Calculated properties

1. wurtzite AlN [P63mc], Ga on Al's site next to Hf on Al's site, charge 0, spin 1/2, about C1 symmetry, nucleus: Al with 4 N at 1.87 to 1.90 Å, 5.33 Å from the atom with the most spin: DD-PBE0 on HSE06 geometries (remark: the isotropic part lacks core polarization) isotropic ²⁷Al HFCC 25.5 MHz, ²⁷Al dipolar hyperfine coupling b (A_∥ = a_iso + 2b) 1.24 MHz
2. beta-Si3N4, arsenic atom occupying a silicon lattice site, 1E20 defects/cm3 of charge -3, As shifted off its lattice site (interstitial-like, adjacent vacancy), phonon scattering by carriers not included: HSE06 (partly with r²SCAN force constants) + T-matrix and Boltzmann transport (remark: the same calculation in r2SCAN missed its lab check on dopants that give free carriers; the defect's scattering is probably a little low; this method makes the pure crystal's conductivity far too high) average phonon-defect scattering rate at 2 THz due to force-constant changes only 1.2 ns⁻¹, average phonon-defect scattering rate at 3 THz due to force-constant changes only 15 ns⁻¹, average phonon-defect scattering rate at 4 THz due to force-constant changes only 80 ns⁻¹, average phonon-defect scattering rate at 6 THz due to force-constant changes only 200 ns⁻¹, average phonon-defect scattering rate at 8 THz due to force-constant changes only 230 ns⁻¹, average phonon-defect scattering rate at 12 THz due to force-constant changes only 210 ns⁻¹
3. amorphous Al2O3 film on amorphous InGaZnO4, Al atom (bonded to 4 O at 1.69 to 1.82 Å; 2.8 Å from the defect's centre; 4.0 Å into the amorphous Al2O3 from the interface) at an O vacancy with added N (charge +4; spin moment 1 μB; 1.5 Å into the amorphous Al2O3 from the interface) in a stack: r²SCAN ΔSCF on HSE06 geometries (remark: atoms' shifts narrowly missed their lab check; one small model of the interface; the mean of any spin-split line; includes a wider rearrangement of the stack; an unsure alignment; atoms move off their sites; the frozen core made Al's shifts 12% off in test molecules) change in the same atom's Al 2p binding energy on introducing the defect 1.02 eV
4. α-Al2O3 [R-3c, no. 167], zirconium atom occupying an aluminum lattice site complexed with a zirconium atom occupying an aluminum lattice site, charge +1, spin 1/2, about D3 symmetry, nucleus: O with 4 Al at 1.84 to 1.97 Å, 4.32 Å from the atom with the most spin, mean of 6 alike: r²SCAN on HSE06 geometries ¹⁷O quadrupolar coupling constant C_Q 2.08 MHz, net unpaired spin inside the atomic Voronoi polyhedron 0.001 electrons
5. the gas-phase protolysis GeCl(NH2)3 + NH3 → Ge(NH2)4 + HCl: PW6B95-D3(BJ)//ωB97X-D3(BJ) (remark: the same calculation in ωB97M-V missed its lab check on activation energies) singlet TS enthalpy at 298 K with respect to the isolated reactants (step 1 of 2) 21.7 kJ/mol
6. amorphous InGaZnO_x (In/Ga/Zn molar ratio 10/1/1), In atom (neighbours O at 2.08, 2.15, 2.22, 2.24 and 2.62 Å; nearest metal In at 3.13 Å; 3.65 Å from the defect) with the most spin in its sphere at an O vacancy (charge +1; the missing O was bonded to 3 In; nearest metals In at 2.2 Å, In at 2.3 Å, In at 2.8 Å, Zn at 3.6 Å and In at 3.7 Å): r2SCAN meta-GGA (remark: a learned potential made the glass; it may ionize in a larger cell; this form is never the stable one in HSE06) s contribution to the local spin moment in the PAW sphere 0.092 electrons, p-projected spin density integrated over the atomic PAW sphere 0.051 electrons, d-projected spin population within the atomic PAW sphere 0.004 electrons
7. Hf0.5Zr0.5O2:Mg (Pca2₁, 6.25% cation-site substitution, 3.12% of O sites vacant for charge balance), in-plane cell vectors of the polar phase's (111) plane scaled by +2% biaxial strain, own orientation of lowest energy, one special quasi-random Hf15Zr15Mg2O62 cell: DFT (PBEsol) (remark: not checked against measurements) energy relative to the polar orthorhombic Pca2_1 film -0.3 meV per formula unit
8. BCl3 adsorbed on Si(111), with one F on each top Si atom, coverage 0.87 per nm², reacted: split into BFCl2 (with F from the surface, unbound) and Cl (on Si), 1 B-Cl bond opened: ωB97M-V//r²SCAN+rVV10 (remark: not checked against measurements; an idealized termination; other products may be lower) adsorption energy of the reacted state relative to the gas-phase molecule (negative if exothermic) -0.75 eV
9. Si(OSiH3)3-OSiH3 cluster model of SiO2 at the second transition state of silicon–oxygen bond scission by H2PO4⁻ in aqueous medium, 3 further explicit waters, etchant at 1 mol/L, associative path; at this point: Si-O breaks and H transfer: ωB97M-V/SMD//B3LYP-D4 Si(central)–O(leaving) Wiberg index 0.42, IAO atomic charge at the Si centre 1.85 e, IAO charge q(O) of the leaving atom -0.89 e
10. a Si dangling bond (backed by three C) near the interface of SiO2 on 4H-SiC(1-100), 0.2 Å into the 4H-SiC from interface 1, total charge 0, reaction: Si• + H2O → Si-OH + H: LC-ωPBE (remark: one path at one site in one model; not checked against measurements) activation energy of the forward reaction 1.45 eV
11. Al-terminated NiAl(100) with adsorbed Al(CH3CH(CH2)CH3)2(CH2CHCH2): r²SCAN+rVV10//rev-vdW-DF2 (remark: the same calculation in rev-vdW-DF2 missed its lab check) adsorption energy ΔE_ads (exothermic negative) -3.25 eV, E_form (ref. Al(s), CH4(g), H2(g)) 6.19 eV
12. hexagonal 4H-SiC(0001) with one OH per top-layer Si, ordered monolayer of the silanetriol C11H27NO3Si (O-H* + R-Si(OH)3 → O-Si(OH)2R* + H2O, R = 11-aminoundecyl), molecules packed at 4.88 per nm², 2 to a cell: rev-vdW-DF2 (remark: this kind of calculation missed its lab check; on the hexagonally stacked one of this polytype's two terraces; such changes were mostly too negative; the silanes aren't cross-linked; the uncoated slab has two close forms, which differ in work function) work function shift ΔΦ on coating (vacuum-level step, excluding band bending) 0.42 eV
13. amorphous In-Ga-Zn oxide (In:Ga:Zn = 3:1:2), In atom (bonded to 6 O; 2.73 Å from the defect) at interstitial H (charge +1; as a hydroxyl; nearest metals In at 2.5 Å, Ga at 2.5 Å, In at 2.6 Å, In at 2.7 Å and Zn at 2.8 Å): r2SCAN meta-GGA (remark: such values missed their lab check, which had only other elements; a learned potential made the glass) ¹¹⁵In quadrupolar coupling constant C_Q 171 MHz, η_Q 0.56
14. Ni(CH2CHCH2)Cp adsorbed on Ni/Si-terminated NiSi(111) precovered with 4.3 I per nm², 1.16 nm² cell: rev-vdW-DF2 (remark: this method missed its lab check on clean surfaces) formation energy relative to gaseous Ni(CH2CHCH2)Cp -0.85 eV
15. Mo_Nb defect 0.7 Å beneath the Si-terminated (10-12) surface of NbSi2: rev-vdW-DF2 shortest d(Mo–Nb) 3.12 Å
16. hydroxylated β-Ga2O3(010) (5.8 terminal OH/nm², 5.8 bridging OH/nm²), C atom (in C4H10Ga; bonded to 3 H and C; C-C 1.53 Å) of the adsorbed product of the step O-H* + GaEt3 → O-GaEt2* + C2H6, adsorption density 0.73 nm⁻²: HSE06 ΔSCF on r²SCAN+rVV10 geometries (remark: not checked against measurements; the product may have lower forms) C 1s chemical shift ΔE_b against C with 3 H and one C as neighbours in triethylgallium vapour -0.40 eV
17. Sr and Hf co-doped wurtzite GaN (4.17% and 4.17% of cation sites, respectively), no applied stress, one quasirandom Ga44Sr2Hf2N48 supercell, lowest-energy route found for polarity inversion of 48 f.u., path unconstrained: r2SCAN meta-GGA (remark: not checked against measurements) ΔE_sw (switching barrier) 97.7 meV per formula unit
18. ordered Mg0.75Cd0.25Te [P-43m, no. 215], titanium atom occupying a magnesium lattice site, alloy with ordered site occupancies: DD-RSH-CAM nearest-neighbour distance d_NN of Ti (neighbour: Te), charge +1 2.73 Å, off-centre displacement of the Ti atom at charge +1 0.00 Å, nearest-neighbour distance d_NN of Ti (neighbour: Te), charge 0 2.85 Å, off-centre displacement of the Ti atom at charge 0 0.00 Å
19. tetragonal rutile SnO2, mercury atom occupying a tin lattice site, charge +1, spin 1/2, about C2h symmetry, nucleus: Sn with 6 O at 2.03 to 2.09 Å, 2.03 Å from the atom with the most spin, mean of 2 alike: HSE06 hybrid DFT (remark: the isotropic part lacks core polarization) Fermi contact term of the ¹¹⁹Sn hyperfine interaction 187 MHz, anisotropic ¹¹⁹Sn hyperfine coupling constant b (A∥ = a + 2b) -2.10 MHz
20. α-cristobalite SiO2(101) with 4.9 single silanols per nm², C atom (in C2CoNO3; bonded to O and Co; one of 2 alike) of the adsorbed product of the step Co(CO)3(NO) → Co(CO)2(NO)* + CO, coverage 0.61 per nm²: r²SCAN on r²SCAN+rVV10 geometries (remark: the product may have lower forms) C Bader charge (ground state) 0.96 e, Bader charge of C with the core hole (hole charge included) 0.47 e, core-hole-induced increase in the adsorbate's Bader electron count (overestimates CT) 0.10, full span of initial-state C 1s XPS shifts within the set of like atoms (highest − lowest) 0.10 eV
21. capacitor stack at 0 V (film: wurtzite Al0.86Sc0.14N (0001), both electrodes: N-terminated MoN (0001)), MoN of NiAs structure type constrained to the film's in-plane cell, ordered alloy 8 cationic layers thick with minority cations along zigzag chains, one domain, sharp interfaces: spin-polarized r²SCAN+rVV10 on geometries relaxed without spin (remark: the same calculation in HSE06 missed its lab check; an electrode reconstructed; sensitive to spin) n-type Schottky barrier with polarisation pointing away from the interface 2.54 eV, conduction-band offset from the electrode Fermi level (P toward the interface) 3.46 eV, hole Schottky barrier height with polarization pointing away from the interface 1.38 eV, depth of the valence-band maximum below the electrode Fermi level (P toward the interface) 0.46 eV
22. MgSiO3 (amorphous), one Ne atom, at one cell's bottleneck, in a ring of 3 Mg, 3 Si and 6 O atoms, centred 1.63 Å from the nearest atom of the undisturbed glass, closest contact Ne to O 2.33 Å: transition-state theory on r²SCAN+rVV10 (remark: not checked against measurements; a learned potential made the glass; bonds of the glass change; uncertain by an order of magnitude or more; a real film may be far more permeable) log10 P at 25 °C for that cell (dilute-gas permeability P in mol/(m·s·Pa)) -41.6, log10 P at 200 °C for that cell (dilute-gas permeability P in mol/(m·s·Pa)) -31.3, log10 P at 400 °C for that cell (dilute-gas permeability P in mol/(m·s·Pa)) -26.1, log10 P at 900 °C for that cell (dilute-gas permeability P in mol/(m·s·Pa)) -20.8
23. elementary step HCHO* → CH2* + O* on C6H6-covered Mo(110) with 1.7 preadsorbed C6H6 per nm², cell cross-section 1.75 nm^2: rev-vdW-DF2 (remark: not checked against measurements) reaction energy with each species adsorbed separately -1.60 eV
24. gas-phase abstraction Si(CH3)3(N(CH3)2) + CF3 → Si(CH3)3(N(CH2)(CH3)) + CHF3: ωB97X-D3(BJ) Δ_rS(298 K, 1 bar) 5.3 J/(mol K), zero-point energy difference (products minus reactants) -1.3 kJ/mol
25. near-interface V_O–H complex for HfO2/SiO2 on Si(001) in model 2, d = 2.6 Å from interface 1 (upper Si(001)/a-SiO2 interface) into amorphous SiO2: TASK (remark: one site in one model; the same calculation in HSE06 missed its lab check) (+1/0) charge transition level above the Si VBM 0.01 eV, (0/-1) charge transition level above the Si VBM 0.99 eV
26. solid Tb(C5H4SiMe3)3 (C5H4SiMe3 has SMILES C[Si](C)(C)c1cc[cH-]c1), crystalline molecular solid, Pbca phase, Z = 8 per primitive cell: rev-vdW-DF2 d_avg(Tb–C) 2.698 Å, min. intermol. C-H dist. 2.69 Å, shortest H···H contact between neighboring molecules 2.18 Å, shortest C···C contact between neighboring molecules 3.46 Å
27. gas-phase dissociative ionization e⁻ + Hf(GeH3)(NMe2)3 → Hf(GeH3)(NMe2)2 + NMe2⁺ (rearranged) + 2 e⁻: ωB97M-V//ωB97X-D3(BJ) (remark: not checked against measurements) thermochemical reaction threshold ΔE(0 K) 10.18 eV
28. x = 1.75 composition of a-SiOₓ modeled by Si40O70, one HF molecule, at one cell's bottleneck, in a ring of 8 Si and 7 O atoms, centred 2.09 Å from the nearest atom of the undisturbed glass, closest contact H to O 1.57 Å: transition-state theory on r²SCAN+rVV10 (remark: not checked against measurements; the glass is a bond-switching model; one of the path's saddles is unconfirmed, so the barrier may be too low; uncertain by an order of magnitude or more; a real film may be far more permeable) log10 P at 200 °C for that cell (dilute-gas permeability P in mol/(m·s·Pa)) -17.5, log10 P at 400 °C for that cell (dilute-gas permeability P in mol/(m·s·Pa)) -16.8, log10 P at 900 °C for that cell (dilute-gas permeability P in mol/(m·s·Pa)) -16.0
29. pristine Rh(111), loss peak (mostly the umbrella of CH3 bonded to C) in the infrared difference spectrum (after less before, reacting groups only, field normal to the surface, 20 cm-1 line width) of the step Et* + H* → C2H6 (earlier: C2H6 dissociates at a bond to H), supercell cross-section 1.0 nm²: r²SCAN+rVV10 (remark: not checked against measurements; the product may have lower forms) IR int. loss (normalized per cell, height-matched single line) 2.9 km/mol
30. monoclinic ZrO2, niobium atom occupying a zirconium lattice site complexed with a strontium atom occupying a zirconium lattice site, in the q = -1 charge state: r2SCAN meta-GGA (remark: such values missed their lab check) initial-state shift in O 1s core-electron binding energy (ΔCEBE) from its perfect-crystal value, for a single atom 0.7 Å from the defect center 0.10 eV, initial-state shift in O 1s core-electron binding energy (ΔCEBE) from its perfect-crystal value, for a single atom 2.4 Å from the defect center 0.11 eV, initial-state shift in O 1s core-electron binding energy (ΔCEBE) from its perfect-crystal value, for a single atom 2.5 Å from the defect center -0.61 eV, initial-state shift in O 1s core-electron binding energy (ΔCEBE) from its perfect-crystal value, for a single atom 2.6 Å from the defect center -0.65 eV, oxygen 1s initial-state core-level shift (CLS) in binding energy with respect to the pristine crystal, for the one atom with the lower value among 2 inequivalent types 2.9 Å from the center of the defect -0.04 eV, O 1s BE(defective) − BE(pristine), initial state only, single atom, higher-valued of 2 kinds of site at 2.9 Å from the defect centre 0.40 eV
31. F-decorated O vacancy near the interface of amorphous SiO2 on amorphous InGaZnO4, depth in a-SiO2 = 0.1 Å, relative to interface 2: TASK (remark: one site in one model; the glass itself may hold the carrier; the same calculation in HSE06 missed its lab check) +1/-1 CTL referenced to the VBM of amorphous InGaZnO4 2.05 eV
32. Sn-doped AlN (P63mc, 1.39% of Al sites substituted, 6.7×10²⁰ cm⁻³), periodic dopants in charge state q = 0, undoped lattice parameters from r2SCAN, w/o SOC: r2SCAN meta-GGA (remark: not checked against measurements) theoretical mean energy of the minority-spin Sn s level in the gap (above the valence band edge) 4.49 eV, theoretical bottom of the minority-spin Sn s level in the gap (above the valence band edge) 4.37 eV, theoretical top of the minority-spin Sn s level in the gap (above the valence band edge) 4.54 eV, filling of the minority-spin Sn s level in the gap 0.0 %, share on Sn of the minority-spin Sn s level in the gap 30 %